With mTASK, we obtain for Y2VO5 in C2/c a maximum local spin moment of 1.031 Bohr magnetons.
With DFT-HSE06, we obtain for a neutral silicon-site vacancy (VSi) in Ge11Si in P-4m2, no. 115 (48-atom cell, Ge-rich growth conditions) (remark: doubtful: it includes the strain energy of another functional's geometry) a defect formation enthalpy ΔHf of 3.02 eV.
With r2SCAN+SOC, we obtain for a neutral palladium-site vacancy (VPd) (site 4 of 6) in Pd15AgSn4 in P4/mmm, no. 123 (40-atom simulation cell) a DOS near EF (about ±0.4 eV) of 0.603 states/eV per atom.
With r2SCAN+SOC, we obtain for Pb substituting for In in LaZnIn in P63mc (1 in 8) (remark: doubtful: it includes the strain energy of another functional's geometry) a substitution energy of 0.02 eV.
Calculations on a (110)-oriented surface of RuPdP in F-43m, no. 216 (d_slab = 9.8 Å) with DFT-HSE06 yield a work function of 4.81 eV.
Calculations on the (100) surface of ZrCoPt2 in I4/mmm (5.8 Å film) with DFT-PBEsol yield a γ_surf of 2.59 J/m2.
Calculations on a neutral indium-site vacancy (VIn) (site 2 of 2) in ScIn2N3 in P3m1, no. 156 (24-atom simulation cell) with DFT-HSE06 yield a calculated largest gap near EF of 0.988 eV, a calculated gap between the highest occupied and lowest unoccupied levels of 0.988 eV, a M_tot per cell of 3 Bohr magnetons and a maximum local spin moment of 0.551 Bohr magnetons.
Calculations on a (010)-oriented surface of ordered InAs0.2Sb0.8 in Cm, no. 8 (d_slab = 6.8 Å) with DFT-r2SCAN yield a γ_surf of 0.48 J/m2.
With PET-OMAD-S (machine-learned potential), we obtain for Ba substituting for Y in AlB2-type YB2 in P6/mmm (1 in 8) a substitution energy of 4.51 eV.
Calculations on Cs2PbCl2Br2 in I4/mmm, no. 139 with HISS yield a calculated band-gap energy of 3.61 eV.
With r2SCANh, we obtain for TaTe4I in P-1, no. 2 a calculated band-gap energy of 0.71 eV.
Calculations on manganese-site germanium (GeMn) in Li2MnBr5 in Cm, no. 8 (1 of 4 replaced) with RS-DDH (remark: doubtful: the moment doesn't fit the electron count, so bands are partly filled on this k-mesh) yield a calculated largest gap near EF of 1.721 eV, a calculated gap between the highest occupied and lowest unoccupied levels of 0.000 eV, a M_tot per cell of 4 Bohr magnetons and a maximum local spin moment of 4.345 Bohr magnetons.